First-principles data

rhombohedral MgMoF$_{6}$ (R$\bar{3}$, #148)
functional: r2SCAN+U
volume: 13.3 Å³ per atom